| formula | case | method | remark | classical turning point at 1000 eV [angstrom] | classical turning point at 3000 eV [angstrom] |
|---|---|---|---|---|---|
| Mn–Br pair (neutral atoms, isolated) | lowest state found, impact parameter b = 0, vs. E$_{cm}$ | scalar-relativistic r²SCAN | not checked against measurements | 0.560 | 0.3899 |